Simulation summary

According to GGA-PBEsol, a two-dimensional crystal of AuBr has a b-axis lattice constant of 5.880 Å and a vertical height h between the lowest and highest atoms of 4.047 Å.